Simulation summary

formula; space group; theory; VB1–VB2 splitting in the spin channel of the VBM [eV]
Li4CoIrO6; C2, no. 5; r2SCAN+U; 0.28
manganese selenogallate (MnGa2Se4); I-42m, no. 121; r2SCAN; 0.00
Na2ScPuTe4; P2/m, no. 10; r2SCAN+rVV10; 0.20
Rb4Y3PuTe8; R-3m; r2SCAN+rVV10; 0.04
K2CuCl3F; Amm2; r2SCAN+rVV10; 0.56
PuWO6; R-3; r2SCAN; 0.38
CsLiNpS3; Cmcm, no. 63; r2SCAN+rVV10; 0.03
Cs2TlCoF6; Immm, no. 71; r2SCAN+U; 0.56
Cs2FeCrS4; Fddd, no. 70; r2SCAN+rVV10; 0.34